{"formula": "gas-phase reaction TiF4(NCMe) → TiF4 + MeCN", "case": "NCMe: acetonitrile", "xc": "r2SCAN-D4//PBE0-D3(BJ)", "remark": "not checked against measurements", "bond dissociation enthalpy at 298 K [kJ/mol]": 49.2}
{"formula": "gas-phase reaction Zr(OMe)4(CO) → Zr(OMe)4 + CO", "xc": "ωB97M(2)//PBE0-D3(BJ)", "remark": "not checked against measurements", "bond dissociation enthalpy at 298 K [kJ/mol]": 6.6}
{"formula": "gas-phase reaction Mo(CO)5 → Mo(CO)4 + CO", "xc": "ωB97M-V//PBE0-D3(BJ)", "remark": "this method missed its lab check", "bond dissociation enthalpy at 298 K [kJ/mol]": 146.6, "Gibbs energy of reaction at 298 K and 1 bar [kJ/mol]": 100, "Gibbs energy of reaction at 500 K and 1 bar [kJ/mol]": 67, "Gibbs energy of reaction at 700 K and 1 bar [kJ/mol]": 35}
{"formula": "gas-phase reaction InCl3(NH2Me) → InCl3 + MeNH2", "xc": "r2SCAN-D4//PBE0-D3(BJ)", "remark": "this method missed its lab check", "bond dissociation enthalpy at 298 K [kJ/mol]": 136.2}
{"formula": "the gas-phase reaction HfPhCl3 → HfCl3 + Ph", "xc": "ωB97M(2)//PBE0-D3(BJ)", "remark": "not checked against measurements", "bond dissociation enthalpy at 298 K [kJ/mol]": 370.1}
{"formula": "gas-phase reaction Ir(C5Me5)(C2H4)2 → Ir(C2H4)2 + C5Me5", "xc": "ωB97M-V//PBE0-D3(BJ)", "remark": "not checked against measurements", "bond dissociation enthalpy at 298 K [kJ/mol]": 357.6, "Gibbs energy of reaction at 298 K and 1 bar [kJ/mol]": 292, "Gibbs energy of reaction at 500 K and 1 bar [kJ/mol]": 248, "Gibbs energy of reaction at 700 K and 1 bar [kJ/mol]": 204}
{"formula": "gas-phase reaction LaCl3(thf) → LaCl3 + THF", "case": "thf: tetrahydrofuran", "xc": "PBE0-D3(BJ)", "remark": "not checked against measurements", "bond dissociation enthalpy at 298 K [kJ/mol]": 121.5, "reaction entropy at 298 K and 1 bar [J/(mol K)]": 157}
{"formula": "gas-phase reaction ZnCl(NH2) → ZnCl + NH2", "xc": "PBE0-D3(BJ)", "remark": "not checked against measurements", "bond dissociation enthalpy at 298 K [kJ/mol]": 330.6, "reaction entropy at 298 K and 1 bar [J/(mol K)]": 144}